[LC-ωPBE-D3(BJ)/SMD//B3LYP-D4] the aqueous cleavage of the Al-O bond of AlCl2(H2O)-OAl(OH)2(H2O) (a cluster model of Al2O3) by H3PO4, 3 further explicit waters, etchant at 1 mol/L, a path on which the metal first binds the new group (remark: this method missed its lab check; the change with temperature is unreliable; the metal has fewer neighbors than in many solids, so may react far more easily than its film; the metal may hold too few waters; ωB97M-V's barriers on metals are below measured ones; forms with a further bridge, which can be much lower, were left out): log10(k_Eyring/s⁻¹) per bond at 80 °C with 1 mol/L etchant = 7.9, log10(k_Eyring/s⁻¹) per bond at 160 °C with 1 mol/L etchant = 8.7
[r2SCAN] Ni3Al (trinickel aluminide) (Pm-3m, cubic), nitrogen trapped by the nickel vacancy (remark: not checked against measurements; run without spin, though r2SCAN would give the crystal moments): log10 of the vacancy concentration per host atom required to trap 50% of the N at 100 °C = -7.0, log10 of the vacancy concentration per host atom required to trap 50% of the N at 400 °C = -4.3, log10 of the vacancy concentration per host atom required to trap 50% of the N at 800 °C = -3.1
[PBEsol on r²SCAN geometries] Pt substituting for Zr in amorphous Zr41Si11N48, mean across local environments, one per site (remark: not checked against measurements; a learned potential made the glass): site-substitution energy against elemental bulk Pt and Zr = 3.12 eV
[DD-PBE0 on HSE06 geometries] bixbyite indium oxide (Ia-3, cubic), N_i, charge +2, spin 1/2, about C1 symmetry, nucleus: In with 5 O at 2.08 to 2.20 Å, 3.49 Å from the atom with the most spin: indium-115 quadrupole coupling constant eQV_zz/h = 148 MHz, ∫(ρ↑ − ρ↓) dV over the atom's Voronoi cell = 0.002 electrons
[r²SCAN+rVV10] (OH + H)/GaAs(110) at full coverage (one OH atop each surface Ga, one H atop each surface As), band of the symmetric C-H stretch of CH3 bonded to Si (3 modes per cell) at the reacting site after the step O-H* + SiMe3(NMe2) → O-SiMe3* + HNMe2, slab model with a cell area of 1.4 nm² (remark: the product may have lower forms): harmonic band position averaged over modes with intensities as weights = 2993 1/cm, band position with Morse anharmonic correction = 2865 1/cm, harmonic vibrational frequency upon H-to-D isotopic substitution = 2150 1/cm
[LAK on r²SCAN geometries] c-ZnS:In (F-43m) with In_Zn on 6.25% of Zn sites, 1.6×10²¹ cm⁻³, periodic neutral impurities, r2SCAN lattice of the undoped host, spin-orbit coupling neglected (remark: not checked against measurements): host-core-aligned shift of the valence band maximum (VBM) with doping = 0.012 eV, spectral weight retained by the valence band edge = 96 %, In-projected weight of the valence-band edge = 0.7 %, VB edge exchange splitting (minority spin minus majority spin) = 0.030 eV
[PBEsol] amorphous InGaZnO4 with 6.9 OH per nm², band of the O-H stretch of hydrogen-bonded OH bonded to Ga and In (one mode per cell) at the reacting site before the step O-GaMe2* + H2O → O-GaMe(OH)* + CH4 (earlier: GaMe3 binds at O-H and loses Me as CH4), 1.2 nm² cell (remark: not checked against measurements; one small patch, and a learned potential made the glass; noisy force constants): per-cell infrared absorption intensity for light polarized normal to the surface = 5.9 km/mol
[LC-ωPBE-D3(BJ)/SMD//B3LYP-D4] the aqueous cleavage of the Ge-Si bond of GeH3-SiH3 (a cluster model of SiGe) by F⁻ with NH4⁺, 3 further explicit waters, etchant at 1 mol/L, its parts already together, direct path with no adduct (remark: this method missed its lab check; the change with temperature is unreliable; rough, as its top isn't a saddle; ωB97M-V's barriers for Ge and SiGe are far above those from measured etch rates): log10(k_Eyring/s⁻¹) per bond at 80 °C with 1 mol/L pre-associated etchant = -15.1